DFT results

Within LDA, an isolated sheet of CuO (remark: doubtful: a missing or small moment may come from starting with too little spin, or none) is found to have a workfunction of 5.47 eV.
Within HSE06@PBE, TaPO5 (C2/c) (-1.2% biaxial strain in the (100) plane) (remark: doubtful: the k-points may have missed a band edge, or a crossing of bands) is found to have a calculated electronic band gap of 5.61 eV.
AlCu<sub>2</sub>GaO<sub>4</sub> (Imm2) ((001) in-plane biaxial strain of +1%) was studied in r2SCAN+D4, where its calculated minimum vertical band gap equals 1.726 eV.
Within r²SCAN, NbO<sub>8</sub>Ti<sub>2</sub>W (Cm) ((001) in-plane biaxial strain of -0.5%) is found to have a largest Ti–ligand distance in the first coordination shell of 2.172 Å and a strain along the (001) plane normal of 0.363 %.